First-principles data

Within r²SCAN, Mg₂Au₄ZnGe (#166) is found to have an unscreened plasma energy of the conduction electrons of 6.45 eV, an unscreened plasma energy (minimum over polarisation directions) of 6.00 eV, a lowest plasmon energy ħω_pl of 12.09 eV, a −Re(ε)/Im(ε) at a wavelength of 633 nm of 0.63, a solar absorptance of an opaque sample of 25 % and a T_lum (film thickness 10 nm) of 13 %.
C₁₃H₁₃ClN₂O (#2) was studied in r2SCAN+rVV10, where its average Bader volume of C equals 10.2 Å^3, its average Bader volume of H equals 4.8 Å^3, its average Bader volume of O equals 19.8 Å^3, its average Bader volume of N equals 14.9 Å^3 and its average Bader volume of Cl equals 33.7 Å^3.
Sc₅BiSb₄ (#71) was studied in r2SCAN+rVV10, where its second-order elastic constant C44 equals 28.1 GPa, its second-order elastic constant C55 equals 69.7 GPa and its second-order elastic constant C66 equals 28.3 GPa.
C₂₄H₁₈Cu₂I₂N₄O₃ (#5) was studied in r2SCAN+rVV10, where its E_hull equals 227 meV atom⁻¹, its atomization energy per atom equals 5.13 eV atom⁻¹, its crystallographic density D_x equals 2.38 g/cc and its E_form (SOC) equals -0.111 eV atom⁻¹.